Simulation summary

formula & space group & functional & formation energy [eV per atom] \\
\hline
SrAuSn2 & Cmcm & r2SCAN meta-GGA & -0.60 \\
Mn2O(PO4) & P-1 & r2SCAN+U & -2.33 \\
FeSnIrO6 & P-31c & r2SCAN+U & -1.34 \\
Cs3In2PuBr9 & C2/m, No. 12 & r2SCAN+U & -1.64 \\
KCoNp2S4 & Cmcm, No. 63 & r2SCAN meta-GGA & -1.70 \\
Cs2NaYI6 & Fm-3m, No. 225 & r2SCAN+rVV10 & -1.68 \\
Rb3Mn2S4 & C2/c, No. 15 & r2SCAN+rVV10 & -1.25 \\
Rb2V4O9 & P42/m & r2SCAN+U & -2.47 \\
MgCu3 & Pm-3m, No. 221 & r2SCAN meta-GGA & -0.02 \\
CsTlI2Br6 & P-1, No. 2 & r2SCAN+rVV10 & -0.66 \\
BaAgIn6 & P4/mmm, No. 123 & r2SCAN meta-GGA & -0.35 \\
RhAu2Zn6 & C2/m, No. 12 & r2SCAN meta-GGA & -0.28 \\
BaZnOTe & P63mc, No. 186 & r2SCAN+rVV10 & -1.84 \\
BaCuF4 & I4/mcm, No. 140 & r2SCAN meta-GGA & -3.02 \\
Pr5C2Cl9 & P-1, No. 2 & r2SCAN meta-GGA & -2.17 \\
KTlCeBr6 & P42nm, No. 102 & r2SCAN+rVV10 & -1.61 \\
ordered Hf2.5Zr2.5Sb3 & Amm2, No. 38 & r2SCAN meta-GGA & -0.64 \\
MnPdAs & P21/m, No. 11 & r2SCAN meta-GGA & -0.34 \\
Li4ErTm3Te8 & R-3m, No. 166 & r2SCAN+rVV10 & -1.50 \\
FrPuSbO6 & C2/m, No. 12 & r2SCAN meta-GGA & -2.15 \\
ordered Hf0.25Zr0.75S2 & R-3m, No. 166 & r2SCAN+rVV10 & -1.79 \\
V4AuSnC2 & P-6m2, No. 187 & r2SCAN meta-GGA & -0.40 \\
NiPtSbO6 & P42nm, No. 102 & r2SCAN+U & -1.16 \\
C2H3ClOS & Pnma, No. 62 & r2SCAN+rVV10 & -0.39 \\